LAK run on CoPtNi (space group Imm2) finished: spin polarisation near the Fermi level = -65.21 %, maximum spin magnetic moment on a single atom = 2.141 μB
DFT (PBEsol) run on CoFe (space group P-6m2) (remark: doubtful) finished: spin polarisation near the Fermi level = 7.87 %, maximum spin magnetic moment on a single atom = 0.213 μB [experiment: CoFe (Pm-3m): ordered moment = 2.9 μB (for Fe, ordered alloy, neutron diffraction and magnetometer)]
DFT (PBEsol) run on MnFePtNi (space group R3m) (remark: not the ground state) finished: spin polarisation near the Fermi level = -8.45 %, maximum spin magnetic moment on a single atom = 3.086 μB
LAK run on Mn2Fe2Pt2CoNi (space group Pm), superlattice with 1/1 periodicity finished: spin polarisation near the Fermi level = -38.88 %, maximum spin magnetic moment on a single atom = 3.602 μB
DFT (PBE) run on FeCoB2 (space group Pmn21) (remark: doubtful: the average over energy may be far from the value at the Fermi level itself, and can even change the other way) finished: spin polarisation near the Fermi level = -48.30 %
WC run on SrCaScReO6 (space group F-43m), 1 + 1 superlattice (remark: doubtful) finished: spin polarisation near the Fermi level = 14.07 %, maximum spin magnetic moment on a single atom = 0.326 μB